| Compound | Space group | System | Method | Remark | Result |
|---|---|---|---|---|---|
| aqueous cleavage of the Si-N bond of Si(NH2)2(OH)-NHSiH3 (a cluster model of silicon nitride) by HO2⁻ (keeping its O-O bond) | - | 3 further explicit waters, etchant at 1 mol/L, associative path | ωB97M-V/SMD//B3LYP-D4 | this method missed its lab check; ωB97M-V's Si-N barriers are far below those from measured etch rates | gas-phase electronic part of the Gibbs energy barrier at 25 °C 20.4 kJ/mol; continuum solvation part of the Gibbs energy barrier at 25 °C -41.6 kJ/mol; zero-point part of the Gibbs energy barrier at 25 °C 14.1 kJ/mol; thermal enthalpy part of the Gibbs energy barrier at 25 °C -1.6 kJ/mol; entropic (-TΔS) part of the Gibbs energy barrier at 25 °C 54.2 kJ/mol |
| tetragonal (P42/nmc) Hf0.5Zr0.5O2:Sr with Sr at a cation-site fraction of 3.12% and compensating V_O at an O-site fraction of 1.56% | - | clamped to the polar phase's (001) plane at -3% biaxial strain, in its own lowest orientation, one quasi-random Zr16Hf15SrO63 cell | r²SCAN+rVV10 | not checked against measurements | shortest edge of the pseudocubic cell 4.895 Å; middle edge of the pseudocubic cell 5.104 Å; longest edge of the pseudocubic cell 5.244 Å |
| the aqueous cleavage of the Y-O bond of YCl2(H2O)-OY(OH)2(H2O) (a cluster model of Y2O3) by H2O2 (keeping its O-O bond) | - | 3 further explicit waters, etchant at 1 mol/L, a path on which the metal first binds the new group | LC-ωPBE-D3(BJ)/SMD//B3LYP-D4 | this method missed its lab check; in ωB97M-V/SMD it lies below a neighboring minimum, so is no barrier from that side; includes the metal's uptake of water; the metal may hold too few waters; forms with a further bridge, which can be much lower, were left out | Gibbs energy of the second transition state relative to the separated reactants (H transfer, 25 °C) -80.5 kJ/mol |
| amorphous SiO2 surface at a coverage of 4.1 OH per nm² | - | N atom (in C4H12N2Sn; bonded to 2 C and Sn) of the adsorbed product of the step O-H* + O-Sn(NMe2)3* → (O)2Sn(NMe2)2* + HNMe2 (earlier: Sn(NMe2)4 binds at O-H and loses NMe2 as HNMe2), coverage 0.69 per nm² | r²SCAN on r²SCAN+rVV10 geometries | one small patch, and a learned potential made the glass; the surface is metastable, as it has a lower form; the product may have lower forms | Bader charge of N (ground state) -1.22 e; Bader charge of N (with the core hole, counting its charge) -1.15 e; adsorbate's gain of Bader electrons with the core hole (which overstates the charge transfer) 0.18 |
| low-density a-InGaZnO4 model with ρ = 5.53 g·cm⁻³ | - | Ga atom (bonded to 4 O at 1.82 to 1.93 Å), defect-free, quenched sample 1 | LAK on r²SCAN geometries | such values missed their lab check; a learned potential made the glass | quadrupole coupling C_Q of ⁷¹Ga 18.4 MHz |
| wurtzite gallium nitride | P63mc, hexagonal | gallium-site rhenium | r²SCAN with HSE06 band edges | a further charge may be stable; a charge may not be stable | highest stable charge 4 e |
| gas-phase ion-pair formation e⁻ + SiH2(OiPr) → SiH2⁻ + OiPr⁺ (rearranged) + e⁻ | - | - | B2GP-PLYP-D3(BJ)//ωB97X-D3(BJ) | not checked against measurements | thermochemical threshold energy at 0 K 8.46 eV |
| beta-Si3N4 | P63/m | Cr on Si's site, charge 0, spin 1, about Cs symmetry, nucleus: Si with 4 N at 1.73 Å, 3.04 Å from the atom with the most spin | r²SCAN on HSE06 geometries | the isotropic part lacks core polarization | isotropic ²⁹Si hyperfine coupling a -6.64 MHz; axial ²⁹Si hyperfine coupling b (A∥ = a + 2b) -0.85 MHz |
| one In atom on free-standing monolayer 1H-MoS2 with a 21.8° tilt boundary of pentagons and heptagons, with S-S bonds | - | - | HSE06+rVV10 on r²SCAN+rVV10 geometries | not checked against measurements | barrier to pass through the sheet from where it lands 1.99 eV |
| hydroxylated (0001) surface of α-Al2O3 at a bridging OH coverage of 15.3 nm⁻² | - | band of the antisymmetric Si-C stretch of CH3 bonded to Si (mixed with the rock of CH3 bonded to Si; 2 modes per cell) at the reacting site after the step O-H* + SiMe3(NMe2) → O-SiMe3* + HNMe2, 1.4 nm² cell | r²SCAN+rVV10 | such values missed their lab check in r2SCAN+rVV10; the product may have lower forms | harmonic wavenumber (intensity-weighted mean) 659 cm-1 |
| Zr solute atom at the [0001]-tilt Σ7 (21-30) symmetric GB in hexagonal close-packed Ru | - | one solute atom per 0.61 nm² | r2SCAN | not checked against measurements; the host has moments that may be an artifact | free-surface segregation energy from a substitutional site in bulk Ru (negative if bound) (solute left where the cleavage finds it) -1.69 eV |
| amorphous oxide with a metal composition of In:Ga:Zn = 5:1:6 | - | O atom (bonded to 1 In, 1 Ga and 1 Zn; to 2 In, 1 Ga and 1 Zn without the defect; 2.18 Å from the defect) at interstitial H (charge -1; as a hydroxyl; nearest metals Zn at 2.4 Å, In at 2.6 Å, In at 2.8 Å, In at 2.9 Å and In at 3.1 Å) | HSE06 on r²SCAN geometries | such values missed their lab check; a learned potential made the glass; metals trap two of the electrons, and in HSE06 such forms are almost never as stable as charge +1; includes a lasting rearrangement of the glass | quadrupole coupling C_Q of ¹⁷O -2.09 MHz |
| gas-phase ion-pair formation e⁻ + HfF(NMe2)3 → Hf(NMe2)3⁺ + F⁻ + e⁻ | - | - | B2GP-PLYP-D3(BJ)//ωB97X-D3(BJ) | not checked against measurements | thermochemical threshold energy at 0 K 8.92 eV |
| Si(100)-(2×1):H with one H per dimer atom | - | reaction Si-H* + Hf(NEtMe)4 → Si-Hf(NEtMe)3* + HNEtMe (Hf(NEtMe)4 = tetrakis(ethylmethylamido)hafnium), 1.18 nm² cell, gas at 10 Pa | transition-state theory on rev-vdW-DF2//r²SCAN+rVV10 | this method missed its lab check on sticking probabilities; crowded by its periodic images | Arrhenius activation energy of the reaction from the adsorbed state (250 °C) 0.53 eV; log10 of the rate constant of the reaction from the adsorbed state in s⁻¹ (250 °C) 7.7; log10 of the reaction probability per collision (250 °C) -7.6 |
| gaseous TaOF3⁻ | - | doublet, anion of: trifluorooxotantalum | ωB97X-D3(BJ) | - | zero-point energy 0.221 eV; lowest harmonic wavenumber 144 cm-1; highest harmonic wavenumber 949 cm-1 |
| 4H-SiC | P63mc | Cr on Si's site, 4H polytype, charge 0, spin 1, on the quasi-cubic site of Si, about C3v symmetry, nucleus: C with 3 Si at 1.88 Å and 1 Cr at 1.97 Å, 1.97 Å from the atom with the most spin | DD-PBE0 on HSE06 geometries | - | isotropic ¹³C hyperfine coupling a -20.5 MHz; axial ¹³C hyperfine coupling b (A∥ = a + 2b) -0.76 MHz; net spin on the atom (in its Voronoi cell) -0.042 electrons |